DFT results

| Formula | Theory | Free energy of grain boundary segregation [eV] | Lowest site segregation energy ΔE_seg [eV] | Solute-induced volume change ΔV per solute atom [Å3] |
|---|---|---|---|---|
| Be in Al at 600 K | r2SCAN | -0.354 | -0.645 | -6.40 |